[RPBE] Cu self-diffusion along the Σ7 (111) twist grain boundary in fcc Cu (remark: the same calculation in r2SCAN missed its lab check): E_m^vac along [3-2-1] for Cu = 0.58 eV, E_m^vac along [14-5] for Cu = 0.58 eV, energy barrier for migration of copper self-interstitials parallel to [3-2-1] = 0.13 eV, energy barrier for migration of copper self-interstitials parallel to [14-5] = 0.13 eV